DFT results

monoclinic Au$_4$Pb$_2$As$_2$PSb in Cm, no. 8 was studied in DFT (PBEsol) (remark: doubtful: the cell and its end members may not have kept one structure), where its energy of mixing from Au4Pb2P3Sb and Au4Pb2As3Sb in the Cm structure equals 4.634 meV/atom.